Calculated properties

Crystal	Space group	System	Theory	Remark	Result	measured
Zn₃ScAlS₆	R3m, #160	-	r2SCAN+D3(BJ)-ATM	-	calculated band gap 0.33 eV	-
ZnAl₂O₄ spinel	-	uniaxial [110] strain of -0.75%	r2SCAN+D4	-	calculated smallest direct gap 4.772 eV	-
Ta₆IrPd	I4/mmm, #139	-	PET-OMat-S (machine-learned potential)	-	shear modulus (Hill average) 56.68 GPa; Young's modulus (Hill average) 155.8 GPa; elastic constant C11 307.5 GPa; elastic constant C12 143.0 GPa; elastic constant C13 174.3 GPa; elastic constant C33 257.4 GPa	-
V₇Pt	I4/mmm, #139	-	r2SCAN+SOC	-	density of states within about 0.2 eV of the Fermi level 0.702 states/eV per atom	-
BaCaSi4	I-4m2	-	GGA-PBEsol	-	density of states within about 0.2 eV of the Fermi level 0.295 states/eV per atom; Drude plasma energy (mean over directions) 3.383 eV; Drude plasma energy (in the basal plane) 3.684 eV; Drude plasma energy (along c) 2.681 eV; resistivity times mean free path, ρλ (mean over directions) 26.18 10⁻¹⁶ Ω m²; resistivity times mean free path, ρλ (in the basal plane) 22.68 10⁻¹⁶ Ω m²	-
Hf₂VAu	P4/mmm, #123	in the Ti₂VAu lattice	GGA-PBEsol	-	resistivity from phonons at 300 K (in the basal plane) 21.73 μΩ cm; resistivity from phonons at 300 K (along c) 23.99 μΩ cm; electron-phonon coupling constant λ 0.588; electrons' mean free path at 300 K 3.929 nm	-
Mo₃Ge	P4/mmm, #123	-	r²SCAN	-	density 9.834 g/cm³; mean distance to the nearest neighbour 2.708 Å; lattice constant a 4.297 Å; lattice constant c 3.297 Å; mean distance from the Mo site to its 12 nearest neighbours 2.818 Å	Mo3Ge (cubic, Pm-3n): density 9.7 g/cm³
LuAuOS	Cmme, #67	in the LaAuOS lattice	RS-DDH	-	calculated smallest direct gap 1.226 eV	-
LaNiO₃	Imma, #74	under +0.75% shear between [010] and [001]	GGA-PBEsol	without LO-TO splitting	highest zone-center phonon 606 cm-1	-
ZrPtNi₄	F4̄3m, #216	at p = 5 GPa	DFT-LDA	-	density of states within about 0.2 eV of the Fermi level 0.997 states/eV per atom	-
SrCo₃Ga₂	P6/mmm, #191	-	HSE	doubtful	volume 17.7 Å³/atom	-
ordered Ta₅Si₀.₅Ge₀.₅	C2/m, #12	-	HSE	-	calculated band gap 0.00 eV	-
InGa₅NPSb₄	Pmm2, #25	-	r²SCAN	-	lattice constant a 4.139 Å; lattice constant b 12.33 Å; lattice constant c 5.781 Å; density 5.604 g/cm³; mean distance to the nearest neighbour 2.344 Å	-
Cd₃SnSeTe₃	R3m, #160	-	r²SCAN	-	formation energy -0.43 eV/atom	-
PtNi₃	R3̄m, #166	-	SOGGA11	-	density of states within about 0.4 eV of the Fermi level 1.677 states/eV per atom; spin polarisation near the Fermi level -53.98 %; largest spin moment on one atom 0.710 μB	-
MnSi₂	P6₄22, #181	-	HISS	doubtful	bulk modulus 76 GPa	-
HfTi₂C₂N	P3m1, #156	-	DFT-LDA	-	density of states within about 0.2 eV of the Fermi level 0.217 states/eV per atom	-
stannite-type Cu₂ZnSiTe₄	-	at p = 6 GPa	DFT-LDA	-	calculated smallest direct gap 0.495 eV	Cu2ZnSiTe4 (stannite, I-42m) at ambient pressure: band gap 1.47 eV (300 K, direct)
CaLaNS	R3m	-	r²SCAN	-	electron effective mass 0.61 m_e	-
WC-type NbN	-	-	rev-vdW-DF2	-	density of states within about 0.4 eV of the Fermi level 0.156 states/eV per atom	-
CsLi2BiBr6	R-3	-	r2SCAN+D4	-	hole mass (harmonic mean over directions) 2.250 m_e	-
Ge₃C	P3m1, #156	-	GFN1-xTB (tight binding)	-	volume 18.6 Å³/atom	-
BaSbO₃	R3̄, #148	in the BaBiO₃ lattice	HSE	-	lowest optical phonon at the zone centre (negative if imaginary) -72.95 cm⁻¹	-
MnFeZn4	P4/mmm	-	HSE	-	density of states within about 0.2 eV of the Fermi level 0.262 states/eV per atom; spin polarisation near the Fermi level -22.07 %; shear modulus (Hill average) 54.98 GPa; Young's modulus (Hill average) 136.7 GPa; elastic constant C11 203.4 GPa; elastic constant C12 14.10 GPa	-
AlGeTe3	P-31m	-	r2SCAN+rVV10	without LO-TO splitting	highest zone-center phonon 293 cm-1	-
ScHf₂Ir₃	P4/mmm, #123	-	HISS	-	lowest optical phonon at the zone centre (negative if imaginary) 64.03 cm⁻¹	-
CdB₂TiO₆	R3̄, #148	-	r²SCAN	-	static dielectric constant 15.5	-
RbAuH₃	I4/mmm, #139	-	GGA-PBEsol	-	volume 15.1 Å³/atom	-
Mg3CdO4	C2/m	-	r²SCAN	-	electron effective mass 0.32 m_e	-
ordered Al₀.₇₅In₀.₂₅Se	Pm3̄m, #221	uniaxial [110] strain of +0.8%	PET-MAD-S 1.6 (machine-learned potential)	-	lowest optical phonon at the zone centre (negative if imaginary) 52.75 cm⁻¹	-
ordered CdBr₁.₂₅Cl₀.₇₅	Pm, #6	-	HSE06+D3(BJ)	-	shear modulus (Hill average) 10.86 GPa; Young's modulus (Hill average) 28.15 GPa; highest zone-centre vibration of the computed cell 221.9 cm⁻¹; energy of mixing from CdBr2 and CdCl2 in the R-3m structure 3.554 meV/atom; Poisson's ratio (Hill average) 0.297	-
CaAuLi	Imm2, #44	at p = 4.5 GPa	r²SCAN	-	density of states within about 0.2 eV of the Fermi level 0.446 states/eV per atom	-